DFT results

[r2SCAN-L] Sc₂TiS₄ (space group Cmmm): volume = 19 Å3/atom
[HSE06] TiRh2 (space group Cmmm), -0.5% biaxial strain in the (001) plane: volume = 14 Å3/atom
[rev-vdW-DF2] ordered Hf₀.₅Zr₀.₅S₂ (space group C2/c): volume = 22 Å3/atom
[PET-MAD-S 1.6 (machine-learned potential)] Fr₂KLuI₆ (space group Fm3̄m): volume = 51 Å3/atom